Calculated properties

[r²SCAN+rVV10//rev-vdW-DF2] CH3CH2C_ads on ruthenium (10-11) (remark: the same calculation in rev-vdW-DF2 missed its lab check): E_form using CH4 gas and H2 gas as references = 1.07 eV
[DD-PBE0] nitrogen substituting for oxygen in amorphous InGaZnO4, ½N2 and ½O2 reservoirs, electron chemical potential at the CBM, O site with Ga/Zn/In bonds of 1.84/1.96/2.19 Å in the defect-free cell (remark: a learned potential made the glass; not checked against measurements, and a related check on crystals missed; a single hole may be bound too weakly; one site in one model): energy of formation for charge state 0 = 4.46 eV
[RPBE//rev-vdW-DF2] adsorbed Mo(CO)2(NO) on Mo(321) (remark: the same calculation in rev-vdW-DF2 missed its lab check; some starts fell apart, so it may be short-lived): formation energy relative to Mo(s), CH4(g), H2O(g), NH3(g) and H2(g) = 3.72 eV
[RPBE//rev-vdW-DF2] COOH adsorbed on Si-terminated C49-TiSi2(021) (axes a < c < b) (remark: the same calculation in rev-vdW-DF2 missed its lab check): energy of formation from H2O(g), CH4(g) and H2(g) = 1.87 eV
[HSE06 (relaxed in HSE06)] interstitial N2 molecule in a-InGaZnO of composition In:Ga:Zn = 3:2:1, relative to gas-phase N2 with the Fermi level at the bottom of the conduction band, in the configuration beside a void that for defect charge 0 is molecular N2, one nitrogen atom bonded to no metal and the other to indium at 2.49 Å (remark: a learned potential made the glass; not checked against measurements; without dispersion; one site in one model): energy of formation for charge state 0 = 1.95 eV
[RPBE//rev-vdW-DF2] CH3C(CH)OH adsorbed on Ir(211) (remark: the same calculation in rev-vdW-DF2 missed its lab check): energy of formation from CH4(g), H2O(g) and H2(g) = 2.86 eV
[DFT (r2SCAN)] O vacancy near the SiO2/4H-SiC interface on the polar basal-plane faces, 3.8 Å into the amorphous SiO2 from interface 2, the C face, (000-1), of 4H-SiC against SiO2, at a site bonded to 2 Si, Fermi level at the VBM of 4H-SiC, against O2 molecules (remark: one site in one model; not checked against measurements): formation energy for a defect charge of +2 = 4.72 eV, formation energy for a defect charge of +1 = 6.27 eV, formation energy for a defect charge of 0 = 6.61 eV
[optB88-vdW//rev-vdW-DF2] Ti(HCl)(NH2)Cl adsorbed on N/Ti-terminated TiN(100) (remark: the same calculation in rev-vdW-DF2 missed its lab check): formation energy referenced to solid Ti and gas-phase HCl, NH3 and H2 = -3.42 eV
[HSE06 (relaxed in HSE06)] molecular N2 interstitial defect in amorphous GaZnO (Ga/Zn = 2/1), EF = E_CBM, with respect to N2(g), site bordering a void, geometry at charge 0: N2 molecule, both N atoms without metal bonds (remark: a learned potential made the glass; not checked against measurements; without dispersion; one site in one model): energy of formation for charge state 0 = 0.63 eV
[HISS] one added water molecule (whole or as two hydroxyls) in amorphous In-Ga-Zn oxide (In:Ga:Zn = 4:2:3), at a site beside a void where it rests at charge 0 as two hydroxyls, with O bonded to Zn at 2.00 Å, In at 2.28 Å, In at 2.30 Å, and O bonded to Ga at 1.92 Å, In at 2.25 Å, Fermi level at the conduction band minimum, against water vapour (remark: a learned potential made the glass; not checked against measurements, and a related check on crystals missed; without dispersion; one site in one model): energy of formation for charge state 0 = -1.55 eV
[DFT (r2SCAN)] In on Al's site near the interface of amorphous Al2O3 on amorphous InGaZn4O7, 0.2 Å into the amorphous InGaZn4O7 from interface 1, at a site bonded to 5 O, Fermi level at the VBM of amorphous InGaZn4O7, against tetragonal In and fcc Al (remark: one site in one model; not checked against measurements): formation energy for a defect charge of 0 = 3.64 eV
[optB88-vdW//rev-vdW-DF2] SiFI2 adsorbed on Ru/Si-terminated CsCl-type RuSi(110) (remark: the same calculation in rev-vdW-DF2 missed its lab check): E_f (vs. HF(g), SiH4(g), HI(g), H2(g)) = -4.75 eV
[HISS] interstitial H near Si3N4 on polar GaN faces, 1.8 Å into the amorphous Si3N4 from interface 2, the N face, (000-1), of GaN against Si3N4, bonded to 1 N at charge +1, bonded to 1 Si at charge -1, Fermi level at the VBM of GaN, against H2 molecules (remark: one site in one model; its depth differs with its charge; not checked against measurements): formation energy for a defect charge of -1 = 3.60 eV
[optB88-vdW//rev-vdW-DF2] Al(N(CH3)2)(acac) adsorbed on Al-terminated θ-CuAl2(001), acac: acetylacetonate (remark: the same calculation in rev-vdW-DF2 missed its lab check): formation energy relative to Al(s), CH4(g), H2O(g), NH3(g) and H2(g) = 2.62 eV
[DD-PBE0] chlorine substituting for oxygen in amorphous indium gallium zinc oxide (In:Ga:Zn = 5:1:3), at an O site originally bonded to In at 2.07 Å, Zn at 2.15 Å, In at 2.23 Å, In at 2.34 Å, Fermi level at the conduction band minimum, against ½Cl2 and ½O2 (remark: a learned potential made the glass; not checked against measurements; one site in one model; may include the glass's own relaxation): energy of formation for charge state +1 = 0.63 eV
[HSE06 (relaxed in HSE06)] molecular N2 interstitial defect in amorphous InGaO (In/Ga = 1/1), EF = E_CBM, with respect to N2(g), site bordering a void, geometry at charge 0: N2 molecule, both N atoms without metal bonds (remark: a learned potential made the glass; not checked against measurements; without dispersion; one site in one model): energy of formation for charge state 0 = 1.54 eV
[r²SCAN+rVV10//rev-vdW-DF2] cyclo[CCHCHCHCH] adsorbed on Ni(111) (remark: the same calculation in rev-vdW-DF2 missed its lab check): E_form using CH4 gas and H2 gas as references = 6.06 eV
[HISS] amorphous indium zinc oxide (1:1 In:Zn) with one O replaced by Cl, former O site (4 × In, originally 2.10, 2.14, 2.17, 2.18 Å), EF at CB edge, vs. 1/2 Cl2 and 1/2 O2 (remark: a learned potential made the glass; not checked against measurements; one site in one model; includes a lasting rearrangement of the glass): energy of formation for charge state -1 = 4.24 eV
[HSE06 (relaxed in HSE06)] chlorine substituting for oxygen in amorphous In2O3, mean over sites, Fermi level at the conduction band minimum, against ½Cl2 and ½O2 (remark: a learned potential made the glass; not checked against measurements; some sites trap no further electrons): energy of formation for charge state +1 = 1.32 eV
[RPBE//rev-vdW-DF2] Mo(NH2)Cp2 adsorbed on Mo/N-terminated β-Mo2N(001) (remark: the same calculation in rev-vdW-DF2 missed its lab check): formation energy referenced to solid Mo and gas-phase CH4, NH3 and H2 = 12.32 eV
[RPBE//rev-vdW-DF2] SiI2CH2CHCH2(ads) on NiSi2(111) with Si termination (remark: the same calculation in rev-vdW-DF2 missed its lab check): E_f (vs. CH4(g), SiH4(g), HI(g), H2(g)) = 1.64 eV
[optB88-vdW//rev-vdW-DF2] Al(C2H5)I(ads) on Al3Ta(110) with Al termination (remark: the same calculation in rev-vdW-DF2 missed its lab check): formation energy referenced to solid Al and gas-phase CH4, HI and H2 = -0.90 eV
[RPBE//rev-vdW-DF2] CH3N(CH2)CH2(ads) on IrAl(110) with Al/Ir termination (remark: the same calculation in rev-vdW-DF2 missed its lab check): energy of formation from CH4(g), NH3(g) and H2(g) = 3.55 eV
[optB88-vdW//rev-vdW-DF2] CCHCHCHC(ads) on Mo3Si(110) with Si termination (remark: the same calculation in rev-vdW-DF2 missed its lab check): E_form using CH4 gas and H2 gas as references = 6.01 eV
[rev-vdW-DF2] atomic H adsorbed on Si-terminated HfSi(210) (axes b < c < a) (remark: this method missed its lab check): ΔEf (vs. H2(g)) = -0.23 eV
[rev-vdW-DF2] CH3N(CH2)CH2CH2N(CH3)CH3(ads) on CoAl(110) with Al/Co termination (remark: this method missed its lab check): energy of formation from CH4(g), NH3(g) and H2(g) = 4.70 eV
[rev-vdW-DF2] CH3CH(CH)NC(CH3)O_ads on cobalt (0001) (remark: this method missed its lab check): E_f (vs. CH4(g), NH3(g), H2O(g), H2(g)) = 4.20 eV
[DD-PBE0] interstitial Cl in amorphous In-Zn oxide (In:Zn = 5:1), at a site where it rests at charge -1 as a chloride ion, with Cl bonded to In at 2.45 Å, In at 2.56 Å, Fermi level at the conduction band minimum, against ½Cl2 (remark: a learned potential made the glass; not checked against measurements; one site in one model): energy of formation for charge state -1 = -0.56 eV
[HSE06 (relaxed in HSE06)] Cl on O's site in amorphous In-Ga-Zn oxide (In:Ga:Zn = 2:1:2), at an O site originally bonded to Zn at 2.01 Å, In at 2.08 Å, In at 2.19 Å, In at 2.24 Å, Fermi level at the conduction band minimum, against ½Cl2 and ½O2 (remark: a learned potential made the glass; not checked against measurements; one site in one model; the ion has left its site, so it's more like an interstitial near a neutral vacancy): energy of formation for charge state -1 = 3.08 eV
[r²SCAN+rVV10//rev-vdW-DF2] RhCl(CO) adsorbed on Rh(111) already carrying 3.0 Cl adatoms per square nanometre, supercell area of 1.01 nm² (remark: the same calculation in rev-vdW-DF2 missed its lab check on clean surfaces; the slab's lower magnetic state isn't used): formation energy relative to Rh(s), CH4(g), H2O(g), HCl(g) and H2(g) = 0.40 eV, change in adsorption energy relative to the clean surface (positive = weaker binding) = 0.03 eV
[HSE06 (relaxed in HSE06)] amorphous gallium zinc oxide (1:5 Ga:Zn) with one O replaced by F, EF at CBM, vs. ½F2 and ½O2, original O-site coordination: 1 Ga (1.81 Å) + 2 Zn (1.86, 1.92 Å) (remark: a learned potential made the glass; not checked against measurements; one site in one model): energy of formation for charge state +1 = -0.66 eV
[rev-vdW-DF2] cyclo[C(CH2)CCHCHCH] adsorbed on Sc/Si-terminated ScSi(010) (axes c < a < b) (remark: this method missed its lab check): E_form using CH4 gas and H2 gas as references = 5.62 eV